Within RPBE, CaCu$_{3}$Al$_{2}$(001) (Cmmm) (remark: on the CuAl2 side of (001), next to Al) is found to have an E$_{a}$(N$_{2}$(g) dissociative adsorption, RPBE) of 1.47 eV.